PBE run on Al₂AsP (space group #59), 4 + 4 superlattice finished: volume = 17.5 Å³ per atom